First-principles data

When orthorhombic Cs3AuSe in Cmcm is calculated with DFT (PBE), the theoretical density is 4.15 g/cm^3, the energy above the convex hull of competing phases is 47 meV atom⁻¹ and the atomisation energy per atom is 2.29 eV per atom.
When monoclinic BaCo4O8 in C2/m is calculated with DFT (r2SCAN), the V/N is 9.8 A^3/atom.
When tetragonal Cu2AlTe2I in I-4m2 is calculated with r2SCANh, the calculated direct gap Eg^dir is 1.78 eV, the theoretical density is 5.40 g/cm^3 and the energy above the convex hull of competing phases is 24 meV atom⁻¹.
When trigonal ordered Mg2.5Zn0.5As2 in P3m1 is calculated with DD-r2SCANH with spin-orbit coupling, the calculated band gap is 1.46 eV.
We ran hybrid DFT (HSE06) on Bi(OH)2F in P21/m and found that its formation enthalpy is -1.37 eV per atom.
When tetragonal Li2CrAs2 in I-42d is calculated with DFT (PBE), the V/N is 20.6 A^3/atom.
When monoclinic Na4MnFeO6 in C2 (double counting: following, kelvin: 600) is calculated with PBEsol+DMFT at 600 K, paramagnetic, the paramagnetic bandgap Eg calculated with DMFT is 0.9 eV, the largest long-lived local moment of the paramagnet along a single axis from dynamical mean-field theory is 3.9 μB and the max. local √⟨m_z²⟩ (DMFT) is 4.03 μB.
We ran DFT (PBEsol) on tetragonal MoTc2Ga2Ge4 in I4mm and found that its theoretical density is 9.24 g/cm^3 and its total DOS at the Fermi energy is 0.18 per eV per atom.
When Cs2PdI4Br2 in I4/mmm is calculated with hybrid DFT (HSE06), the calculated direct gap Eg^dir is 0.46 eV.
When CaY3Au6 in P4/mmm is calculated with DFT (r2SCAN), the V/N is 21.9 A^3/atom.
We ran DFT (r2SCAN) on orthorhombic Eu2Ru3IrAs4 in C222 and found that its V/N is 19.2 A^3/atom.
When monoclinic Mg2CdAs2 in Pm is calculated with r2SCAN+rVV10, the net magnetization is 0.00 μB/atom.
We ran the RPA on formation and cohesion (on PBEsol's orbitals) on NiAs-type IrTe and found that its ACFDT-RPA formation energy is 0.10 eV per atom.
We ran DFT (r2SCAN) on Sc2TiCrC4 in Immm and found that its V/N is 10.9 A^3/atom.
We ran r2SCAN+U on orthorhombic TbMnCrO6 in Cmcm and found that its formation enthalpy is -2.35 eV per atom.
We ran r2SCAN+U on MnVO(PO4) in P-1 and found that its max. atomic moment is 4.03 μB, its magnetisation μ0M is 0.00 T and its magnetic energy difference ΔE = E_other − EFM (lowest-energy other order) is -3 meV per magnetic atom.